Computed values

SrNi2As2 (I4/mmm), +1% (001) biaxial strain / RPBE (remark: without LO-TO splitting) / maximum zone-center phonon frequency (no LO-TO splitting) 217 1/cm
TiMoN2 (P-3m1), uniaxial strain ∥ [1-100]: +1% / PBE / V/N 10.0 Å^3/atom